Relaxed structures from a DFT study of interstitial H in amorphous In-Ga-Zn oxide (In:Ga:Zn = 2:1:3)

They can include metastable forms and reference structures, such as a clean host or a free molecule. Learned potentials proposed many of the starting structures, and made any amorphous part.

A periodic cell (Ga12HIn24O90Zn36, charge +1), relaxed in r2SCAN:
163
Lattice="12.5641 0 0 0 12.5641 0 0 0 12.5641" pbc="T T T"
In 9.757 1.581 0.094
O 8.603 10.195 0.162
O 2.819 2.098 0.298
O 3.855 5.005 0.341
O 0.936 6.955 0.426
O 10.309 5.626 0.512
Zn 4.205 9.767 0.462
In 0.334 8.928 0.718
O 4.026 11.911 0.699
O 0.702 0.341 0.829
O 5.784 2.275 0.811
O 6.555 5.587 0.809
Ga 0.93 2.185 0.877
Zn 2.679 6.443 0.902
O 4.117 7.869 0.985
O 11.543 2.522 1.11
Zn 2.032 11.583 1.101
O 8.657 3.157 1.158
H 6.063 8.134 1.402
Ga 11.633 12.327 1.456
In 5.258 4.142 1.711
O 6.988 8.308 1.673
O 11.665 10.45 1.654
O 9.835 0.269 1.822
Zn 8.89 11.172 1.835
O 6.984 11.791 1.876
Zn 6.66 1.175 2.08
Ga 10.539 6.118 2.264
O 11.336 7.827 2.31
Zn 6.65 9.99 2.644
Zn 4.257 11.974 2.63
O 1.584 8.788 2.665
O 4.664 9.973 2.715
O 1.177 2.691 2.795
Zn 11.802 3.347 2.852
O 2.428 6.069 2.857
Ga 8.501 3.576 2.993
O 8.969 5.583 2.972
In 7.148 6.556 3.017
O 11.969 5.267 3.054
In 3.754 7.892 3.113
Ga 10.894 9.457 3.07
O 2.313 11.824 3.051
O 5.108 6.321 3.191
In 0.607 6.97 3.187
O 6.763 4.239 3.285
O 9.128 9.873 3.324
O 11.904 0.287 3.423
Zn 2.232 4.232 3.43
O 7.901 1.738 3.455
O 4.103 3.532 3.499
Zn 9.98 1.177 3.573
O 5.324 0.602 3.696
O 10.158 3.119 3.913
In 1.214 0.845 4.116
In 1.586 10.126 4.269
Ga 4.56 2.052 4.548
Zn 5.323 4.837 4.521
O 11.909 10.011 4.521
In 7.386 0.042 4.589
O 6.794 10.568 4.614
Zn 4.811 10.298 4.67
O 7.118 7.854 4.754
O 3.353 8.946 4.954
Ga 8.399 9.194 4.985
O 9.448 12.519 5
O 9.904 7.925 5.09
Zn 11.278 11.82 5.074
O 0.319 7.419 5.202
O 2.91 1.577 5.292
O 1.62 4.87 5.376
O 1.338 11.681 5.586
O 7.9 5.351 5.726
O 0.057 2.281 5.818
O 5.805 2.592 5.799
Zn 10.882 3.258 5.799
Zn 11.543 8.639 5.932
Ga 0.135 5.81 6.013
Ga 9.404 6.392 5.988
O 4.982 5.706 6.122
Zn 1.789 3.016 6.196
O 10.92 5.283 6.29
In 7.644 3.465 6.387
O 4.469 11.12 6.402
Zn 3.156 5.566 6.492
Zn 3.017 12.53 6.631
O 7.31 0.124 6.687
In 6.529 6.966 6.673
O 8.474 10.026 6.675
O 9.442 2.554 6.887
Zn 9.412 0.48 7.016
O 11.329 12.362 6.968
In 6.555 10.762 7.122
In 3.68 9.23 7.162
O 1.607 9.335 7.319
Zn 6.085 1.353 7.401
O 8.562 7.308 7.427
O 5.717 8.789 7.548
Zn 12.399 1.395 7.583
O 2.859 3.88 7.565
In 0.331 11.052 7.57
O 11.444 9.374 7.682
O 0.423 6.249 7.824
O 3.153 7.111 7.821
O 1.576 0.251 7.896
O 4.376 0.803 8.017
Ga 1.41 7.74 8.22
O 7.017 2.827 8.318
In 9.392 9.231 8.384
O 12.17 3.695 8.616
O 6.28 5.995 8.711
In 11.148 5.549 8.83
In 3.913 2.576 8.879
Zn 1.403 4.303 8.869
O 9.262 0.755 9.039
O 9.169 4.849 8.99
O 6.398 11.305 9.217
In 9.08 2.788 9.307
O 3.808 10.068 9.265
In 4.172 6.124 9.42
O 12.201 1.112 9.546
Zn 6.474 4.239 9.523
In 8.192 6.686 9.462
O 10.384 7.539 9.456
Zn 4.556 12.065 9.512
O 0.21 10.835 9.729
Zn 1.497 0.664 9.795
Zn 11.845 9.024 9.798
O 2.154 2.552 9.935
O 7.725 8.726 9.869
In 5.7 9.244 9.902
O 9.706 10.774 9.86
Zn 8.105 12.035 9.9
O 1.164 8.208 9.984
Zn 10.991 12.298 9.993
O 4.605 4.12 10.076
O 2.266 5.468 10.224
Zn 12.177 2.813 10.405
In 2.069 10.208 10.454
O 2.882 12.247 10.715
O 5.021 1.285 10.822
O 11.78 5.653 10.841
O 4.875 7.475 10.773
O 7.458 3.452 11.031
O 10.288 2.952 11.122
Zn 0.9 6.557 11.099
In 2.797 3.804 11.548
O 8.439 6.76 11.574
Zn 10.512 7.053 11.552
O 7.746 0.549 11.729
Ga 6.521 1.976 11.692
O 11.382 8.838 11.778
Zn 10.267 10.467 11.81
O 5.867 9.915 11.948
Zn 7.771 8.606 12.019
Ga 3.726 0.724 12.067
O 0.716 3.496 12.053
O 10.849 12.352 12.053
Zn 11.508 4.28 12.386
Zn 5.214 6.603 12.426
In 8.324 4.842 12.517
O 2.059 9.971 12.543
Zn 6.971 11.415 12.458

A periodic cell (Ga12HIn24O90Zn36, charge +1), relaxed in HSE06:
163
Lattice="12.5641 0 0 0 12.5641 0 0 0 12.5641" pbc="T T T"
In 9.773 1.589 0.1
O 8.607 10.187 0.16
O 2.81 2.091 0.281
O 3.844 4.988 0.355
O 0.95 6.976 0.426
O 10.288 5.623 0.508
Zn 4.208 9.765 0.459
In 0.337 8.931 0.714
O 4.016 11.914 0.692
O 0.693 0.345 0.832
O 5.8 2.276 0.817
O 6.547 5.577 0.803
Ga 0.924 2.186 0.874
Zn 2.68 6.439 0.928
O 4.113 7.872 1.001
O 11.544 2.527 1.105
O 8.664 3.162 1.149
Zn 2.028 11.59 1.088
H 6.054 8.129 1.432
Ga 11.635 12.326 1.464
In 5.272 4.131 1.7
O 6.977 8.3 1.692
O 11.67 10.449 1.654
O 9.844 0.268 1.816
Zn 8.898 11.166 1.834
O 6.993 11.779 1.877
Zn 6.659 1.161 2.087
Ga 10.534 6.12 2.254
O 11.332 7.825 2.317
Zn 4.252 11.971 2.622
O 1.573 8.788 2.672
O 4.663 9.977 2.73
Zn 6.647 9.988 2.659
O 1.181 2.688 2.792
Zn 11.803 3.352 2.846
O 2.421 6.084 2.876
Ga 8.498 3.577 2.982
O 11.975 5.274 3.016
O 8.962 5.591 2.959
In 7.151 6.562 3.029
O 2.309 11.823 3.044
In 3.749 7.901 3.12
Ga 10.902 9.456 3.069
O 5.117 6.354 3.2
In 0.598 6.974 3.19
O 6.765 4.248 3.273
O 9.14 9.873 3.335
O 11.911 0.293 3.425
Zn 2.239 4.235 3.429
O 7.897 1.734 3.459
O 4.114 3.536 3.492
Zn 9.97 1.177 3.569
O 5.321 0.6 3.694
O 10.154 3.121 3.899
In 1.224 0.835 4.098
In 1.589 10.132 4.258
Ga 4.568 2.056 4.541
Zn 5.317 4.858 4.504
O 11.916 10.008 4.515
In 7.389 0.043 4.598
O 6.801 10.574 4.621
Zn 4.824 10.283 4.687
O 7.132 7.848 4.767
O 3.346 8.953 4.951
Ga 8.408 9.188 4.995
O 9.445 12.523 4.999
O 9.901 7.924 5.111
Zn 11.28 11.821 5.067
O 0.312 7.407 5.196
O 2.91 1.581 5.271
O 1.619 4.874 5.385
O 1.339 11.679 5.568
O 7.904 5.344 5.738
O 0.045 2.288 5.834
O 5.818 2.585 5.788
Zn 10.868 3.271 5.796
Zn 11.548 8.639 5.928
Ga 0.136 5.812 6.025
Ga 9.401 6.389 5.999
O 4.99 5.706 6.121
Zn 1.784 3.018 6.179
O 10.923 5.288 6.278
In 7.637 3.47 6.394
O 4.472 11.109 6.417
Zn 3.166 5.557 6.51
Zn 3.019 12.53 6.618
O 7.298 0.107 6.683
In 6.529 6.963 6.678
O 8.463 10.008 6.689
O 9.426 2.56 6.875
Zn 9.415 0.49 7.009
O 11.332 12.331 6.966
In 6.556 10.751 7.128
In 3.681 9.23 7.169
O 1.62 9.33 7.325
Zn 6.09 1.355 7.395
O 8.553 7.298 7.434
O 5.708 8.784 7.535
Zn 12.407 1.352 7.561
O 2.847 3.87 7.566
In 0.335 11.035 7.571
O 11.447 9.368 7.686
O 0.411 6.27 7.827
O 3.157 7.102 7.84
O 1.58 0.222 7.886
O 4.378 0.825 8.023
Ga 1.42 7.739 8.226
O 7.024 2.832 8.313
In 9.396 9.225 8.385
O 12.174 3.735 8.643
O 6.283 5.995 8.72
In 3.893 2.581 8.878
Zn 1.411 4.315 8.88
In 11.152 5.562 8.858
O 9.256 0.774 9.035
O 9.182 4.852 9.009
O 6.397 11.296 9.209
In 9.075 2.798 9.311
O 3.812 10.053 9.275
In 4.179 6.127 9.435
O 12.206 1.111 9.524
Zn 6.465 4.231 9.524
In 8.19 6.685 9.459
O 10.376 7.543 9.454
Zn 4.561 12.069 9.505
O 0.235 10.833 9.719
Zn 1.499 0.655 9.778
Zn 11.852 9.031 9.801
O 9.706 10.774 9.847
O 2.156 2.549 9.943
O 7.716 8.72 9.857
In 5.7 9.24 9.9
Zn 8.106 12.043 9.893
O 1.169 8.214 9.982
Zn 10.974 12.322 9.991
O 4.593 4.117 10.058
O 2.279 5.469 10.241
Zn 12.177 2.804 10.393
In 2.075 10.207 10.45
O 2.886 12.242 10.706
O 5.027 1.282 10.834
O 4.892 7.468 10.773
O 11.781 5.676 10.855
O 7.454 3.452 11.037
O 10.29 2.937 11.116
Zn 0.907 6.568 11.103
In 2.787 3.801 11.553
O 8.43 6.755 11.564
Zn 10.502 7.062 11.554
O 7.741 0.542 11.724
Ga 6.527 1.97 11.697
O 11.388 8.846 11.78
Zn 10.263 10.475 11.8
O 5.868 9.91 11.938
Zn 7.763 8.61 12.001
O 10.841 12.362 12.047
Ga 3.722 0.722 12.055
O 0.713 3.493 12.052
Zn 11.498 4.283 12.374
Zn 5.196 6.602 12.442
In 8.311 4.847 12.52
O 2.05 9.974 12.532
Zn 6.977 11.405 12.467
